Q: What does MACE-MPA-0+D3(BJ) (machine-learned potential) give for Mg2Cd2Se3Te [R3m]?
A: The lowest Γ-point phonon frequency excluding acoustic modes (imaginary reported as negative) is 22.63 1/cm.

Q: What does DFT-PBEsol give for Cu₂PdY₃Mg₃ [P6̄2m]?
A: The lowest Γ-point phonon frequency excluding acoustic modes (imaginary reported as negative) is 86.93 1/cm.

Task: estimate the PET-OMat-S (machine-learned potential) result for Au₂Pd₂Mo [P3̄m1].
Answer: lowest Γ-point phonon frequency excluding acoustic modes (imaginary reported as negative) 27.40 1/cm

Task: estimate the DFT-PBEsol result for V₂Sc [I4/mmm].
Answer: lowest Γ-point phonon frequency excluding acoustic modes (imaginary reported as negative) 151.8 1/cm

Task: estimate the EAM (force field) result for Ni₂PdTi₃ [P4/mmm] (remark: doubtful: it relaxed to a cell whose proportions differ from the given one's by over 8%).
Answer: lowest Γ-point phonon frequency excluding acoustic modes (imaginary reported as negative) 104.2 1/cm

Task: estimate the DFT-PBEsol result for CoPdAs6 [C2/m].
Answer: lowest Γ-point phonon frequency excluding acoustic modes (imaginary reported as negative) 96.57 1/cm

Q: What does SevenNet-0+D3(BJ) (machine-learned potential) give for PtSn₂S₆ [C2/m]?
A: The lowest Γ-point phonon frequency excluding acoustic modes (imaginary reported as negative) is 56.35 1/cm.

Q: What does DFT-PBEsol give for NbNiP₂ [P6₃/mmc]?
A: The lowest Γ-point phonon frequency excluding acoustic modes (imaginary reported as negative) is 131.1 1/cm.